{"formula": "Nb4AsP3", "sg": "#8", "xc": "MACE-MPA-0 (machine-learned potential)", "formation energy [eV/atom]": -0.89}
{"formula": "Zn3STe2", "sg": "#156", "xc": "PET-OMat-S (machine-learned potential)", "formation energy [eV/atom]": -0.53}
{"formula": "Pb8SeTe7", "sg": "#12", "xc": "DFT (LDA)", "formation energy [eV/atom]": -0.38}
{"formula": "copper indium selenide", "sg": "#115", "xc": "DFT (PBEsol)", "formation energy [eV/atom]": -0.41, "experiment": "CuInSe2 (I-42d): formation enthalpy -200 kJ/mol"}